First-principles data

| formula | system | method | remark | result |
|---|---|---|---|---|
| L12 TaIr₃ | - | r2SCAN with spin–orbit coupling | not checked against measurements | specific Sharvin conductance, (001) plane 0.534 ×10¹⁵ S/m²; specific Sharvin conductance, (110) plane 0.506 ×10¹⁵ S/m²; specific Sharvin conductance, (111) plane 0.516 ×10¹⁵ S/m²; orientation-averaged ballistic conductance per unit area 0.519 ×10¹⁵ S/m² |
| interstitial B at the (114)[11̄0] symmetric tilt grain boundary in C11b WSi₂ | 1 solute atom per 0.82 nm² | r²SCAN | not checked against measurements | Rice-Wang ΔW_sep per solute, most favorable free-surface site on either side of the fracture (< 0 embrittling) -1.06 eV; solute-induced change in work of separation, with the solute at its most stable site on either fracture surface -0.21 J/m²; solute segregation energy to the free surface of WSi₂, interstitial bulk reference, most favourable site on either fracture surface (negative favours segregation) -3.30 eV |
| decomposition of surface-bound Cu(P(CH₃)₃) to adsorbed Cu and adsorbed P(CH₃)₃ on copper (111) | - | optB88-vdW//rev-vdW-DF2 | this method puts whole depositions too far uphill | reaction energy at infinite separation of the adsorbed species 0.17 eV |
| c-boron phosphide | silicon on the phosphorus site (Si_P) | HSE06 | this charge state isn't settled | Si–B nearest-neighbour bond length for charge +1 1.98 Å; Δr(Si) from the lattice site, q = +1 0.04 Å; Si–B nearest-neighbour bond length for charge 0 1.99 Å; Δr(Si) from the lattice site, q = 0 0.02 Å |
| interstitially incorporated N₂ molecule in amorphous InGaZnO₄ prepared by melt quenching at 3 K/ps | EF = E_CBM, with respect to N₂(g), site bordering a void, geometry at charge 0: N₂ molecule, both N atoms without metal bonds | r²SCAN | a learned potential made the glass; not checked against measurements; without dispersion; one site in one model | formation energy of the defect in the 0 charge state 1.18 eV |
| 180° polarization domain wall with (110) as its wall plane in ferroelectric tetragonal BaTiO₃ | at -2.5% biaxial strain perpendicular to the polar axis | r2SCAN+rVV10 | this method missed its lab check | 2ξ (tanh wall profile) 3.1 Å |
| pair of neutral Cu and Re atoms in vacuum | lowest state found, V(r)/(Z_1Z_2e²/4πε_0r) | scalar-relativistic r2SCAN | not checked against measurements | screening function Φ(R = 0.8 Å) 0.0107; screening function Φ(R = 0.9 Å) 0.00710 |
| bixbyite indium oxide | nitrogen–nitrogen defect pair (N_O–N_O), charge +1, spin 1/2, about C2 symmetry, nucleus: O with 4 In at 2.12 to 2.27 Å, 3.28 Å from the atom with the most spin, mean of 2 alike | r2SCAN on HSE06 geometries | in a test radical the isotropic part was over 25% off the all-electron value | isotropic ¹⁷O HFCC -11.2 MHz; anisotropic ¹⁷O hyperfine coupling constant b (A∥ = a + 2b) -2.95 MHz |